Simulation summary

Q: What does r2SCAN give for BaMg2FeH8(10-10) (space group #164) (MgH2 termination above 2 H)?
A: The vertical relaxation of surface hydrogen (negative towards the centre of the slab) is 0.06 Å and the vertical relaxation of surface magnesium (negative towards the centre of the slab) is -0.29 Å.